Calculated properties

Al3Mo4Nb (P4/mmm) (biaxial ε_∥ = -0.5%, (100) plane) was studied in r2SCAN, where its cell parameter along the c axis equals 5.727 Å, its density equals 7.409 g/cm3, its average nearest-neighbour interatomic distance equals 2.627 Å, its min. Al–1NN distance equals 2.646 Å, its longest center-to-vertex distance in the Al coordination polyhedron equals 2.863 Å and its strain component in the direction normal to (100) equals 0.249 %. Within r²SCAN+D3(BJ), NbO5V (P4/nmm) (+0.75% strain applied along the [100] axis) is found to have a cell parameter along the c axis of 3.982 Å, a density of 4.058 g/cm3, an average nearest-neighbour interatomic distance of 1.780 Å, a min. V–1NN distance of 1.610 Å, a longest center-to-vertex distance in the V coordination polyhedron of 1.610 Å and a mean strain normal to the load axis of -0.382 %.